First-principles data

Cu6InY12 (Im-3, cubic); DFT (r2SCAN); reflectivity for light of wavelength 450 nm 52 %; reflectivity for light of wavelength 550 nm 54 %; reflectivity for light of wavelength 633 nm 54 %; reflectivity for light of wavelength 650 nm 55 %
Pb4Zr3TiO12 (Cm); DFT (r2SCAN); rigidity modulus 48.5 GPa; tensile modulus 129 GPa; Poisson ratio (ν) 0.33; density 7.82 g/cc; modulus of hydrostatic compression 122 GPa; AU 1.1